Computed values

transition-state theory on r2SCAN+rVV10 predicts that a single tungsten adatom at an A-type step, with its square microfacet, on Re(0001) (remark: this method missed its lab check on barriers) has an on-terrace surface-diffusion hopping rate per path at 25 °C of 8700 s⁻¹, an on-terrace surface-diffusion hopping rate per path at 100 °C of 440000 s⁻¹, an on-terrace surface-diffusion hopping rate per path at 250 °C of 3.8e+07 s⁻¹ and an on-terrace surface-diffusion hopping rate per path at 400 °C of 4.5e+08 s⁻¹.
transition-state theory on RPBE with r2SCAN+rVV10's prefactor gives a single iridium adatom at an A-type step, with its square microfacet, on Os(0001) (remark: the same calculation in r2SCAN+rVV10 missed its lab check on barriers) an on-terrace surface-diffusion hopping rate per path at 25 °C of 0.96 s⁻¹, an on-terrace surface-diffusion hopping rate per path at 100 °C of 310 s⁻¹, an on-terrace surface-diffusion hopping rate per path at 250 °C of 230000 s⁻¹ and an on-terrace surface-diffusion hopping rate per path at 400 °C of 8.8e+06 s⁻¹.
transition-state theory on r2SCAN+rVV10 with PBEsol's prefactor gives a single niobium adatom at an A-type step, with its square microfacet, on Pt(111) (remark: this method missed its lab check on barriers; the adatom is metastable, as it's lower once it enters or rearranges the surface; the slab's magnetism may be an artefact; only a scale, as the barrier is under 3 kT) an on-terrace surface-diffusion hopping rate per path at 250 °C of 3e+11 s⁻¹ and an on-terrace surface-diffusion hopping rate per path at 400 °C of 5.4e+11 s⁻¹.
transition-state theory on PBEsol predicts that a single Au adatom at a B step (with a triangular microfacet) of Ru(0001) (remark: the same calculation in r2SCAN+rVV10 missed its lab check on barriers; only a scale, as the barrier is under 3 kT) has an on-terrace surface-diffusion hopping rate per path at 250 °C of 6.8e+10 s⁻¹ and an on-terrace surface-diffusion hopping rate per path at 400 °C of 1.3e+11 s⁻¹.
transition-state theory on r2SCAN+rVV10 with RPBE's prefactor predicts that a single hafnium adatom at an A-type step, with its square microfacet, on Ni(111) (remark: this method missed its lab check on barriers; only a scale, as the barrier is under 3 kT) has an on-terrace surface-diffusion hopping rate per path at 25 °C of 9.7e+10 s⁻¹, an on-terrace surface-diffusion hopping rate per path at 100 °C of 1.7e+11 s⁻¹, an on-terrace surface-diffusion hopping rate per path at 250 °C of 3.3e+11 s⁻¹ and an on-terrace surface-diffusion hopping rate per path at 400 °C of 4.7e+11 s⁻¹.
transition-state theory on PBEsol with r2SCAN+rVV10's prefactor predicts that a single bismuth adatom at an A-type step, with its square microfacet, on Zn(0001) (remark: the same calculation in r2SCAN+rVV10 missed its lab check on barriers; only a scale, as the barrier is under 3 kT) has an on-terrace surface-diffusion hopping rate per path at 100 °C of 6.8e+10 s⁻¹, an on-terrace surface-diffusion hopping rate per path at 250 °C of 1.6e+11 s⁻¹ and an on-terrace surface-diffusion hopping rate per path at 400 °C of 2.6e+11 s⁻¹.
transition-state theory on r2SCAN+rVV10 with PBEsol's prefactor gives a single Ag adatom at an A step (with a square microfacet) of Pd(111) (remark: this method missed its lab check on barriers; the slab's magnetism may be an artefact) an on-terrace surface-diffusion hopping rate per path at 25 °C of 4.1e+10 s⁻¹.
transition-state theory on PBEsol with r2SCAN+rVV10's prefactor gives an isolated In adatom at a close-packed step edge of Cu(100) (remark: the same calculation in r2SCAN+rVV10 missed its lab check on barriers) an on-terrace surface-diffusion hopping rate per path at 25 °C of 5.5e+07 s⁻¹, an on-terrace surface-diffusion hopping rate per path at 100 °C of 4.6e+08 s⁻¹, an on-terrace surface-diffusion hopping rate per path at 250 °C of 5.1e+09 s⁻¹ and an on-terrace surface-diffusion hopping rate per path at 400 °C of 1.9e+10 s⁻¹.
transition-state theory on r2SCAN+rVV10 predicts that a single Al adatom at an A step (with a square microfacet), with Bi in every second site of its edge, of Al(111) (remark: this method missed its lab check on barriers; the adatom is metastable, as it's lower once it enters or rearranges the surface; the added element's arrangement is assumed; only a scale, as the barrier is under 3 kT) has an on-terrace surface-diffusion hopping rate per path at 25 °C of 4.9e+11 s⁻¹, an on-terrace surface-diffusion hopping rate per path at 100 °C of 7.3e+11 s⁻¹, an on-terrace surface-diffusion hopping rate per path at 250 °C of 1.2e+12 s⁻¹ and an on-terrace surface-diffusion hopping rate per path at 400 °C of 1.5e+12 s⁻¹.
transition-state theory on RPBE with PBEsol's prefactor predicts that an isolated W adatom at a close-packed step edge of Nb(110) (remark: the same calculation in r2SCAN+rVV10 missed its lab check on barriers; the adatom is metastable, as it's lower once it enters or rearranges the surface; the slab's magnetism may be an artefact) has an on-terrace surface-diffusion hopping rate per path at 25 °C of 30000 s⁻¹, an on-terrace surface-diffusion hopping rate per path at 100 °C of 1e+06 s⁻¹, an on-terrace surface-diffusion hopping rate per path at 250 °C of 5.9e+07 s⁻¹ and an on-terrace surface-diffusion hopping rate per path at 400 °C of 5.6e+08 s⁻¹.
transition-state theory on RPBE with r2SCAN+rVV10's prefactor gives a single Fe adatom at a close-packed step of Ir(100) (remark: the same calculation in r2SCAN+rVV10 missed its lab check on barriers) an on-terrace surface-diffusion hopping rate per path at 25 °C of 0.0016 s⁻¹, an on-terrace surface-diffusion hopping rate per path at 100 °C of 2.0 s⁻¹, an on-terrace surface-diffusion hopping rate per path at 250 °C of 7000 s⁻¹ and an on-terrace surface-diffusion hopping rate per path at 400 °C of 640000 s⁻¹.
transition-state theory on PBEsol predicts that a single silver adatom at an A-type step, with its square microfacet, on Rh(111) (remark: the same calculation in r2SCAN+rVV10 missed its lab check on barriers; only a scale, as the barrier is under 3 kT) has an on-terrace surface-diffusion hopping rate per path at 100 °C of 7.9e+10 s⁻¹, an on-terrace surface-diffusion hopping rate per path at 250 °C of 1.8e+11 s⁻¹ and an on-terrace surface-diffusion hopping rate per path at 400 °C of 2.8e+11 s⁻¹.